compound & system & theory & remark & infrared intensity (per cell, field normal to the surface) [km/mol] \\
\hline
α-cristobalite SiO2(101) surface with 4.9 single silanol groups per nm² & band of the bend of OH bonded to Ru and Si (one mode per cell) at the reacting site after the step O-H* + RuCp2 → O-Ru(C5H5)* + CpH, simulation cell of 1.6 nm² & r2SCAN+rVV10 & not checked against measurements; the product may have lower forms & 5.9 \\
pristine Si(001)(2×1) & band of the bend of CH bonded to three Si (2 modes per cell) at the reacting site after the step PH3(g) → PH2* + H* (at the two atoms of one dimer (bare Si and bare C)), simulation cell of 2.4 nm² & DFT-PBEsol & not checked against measurements; the product may have lower forms & 1.8 \\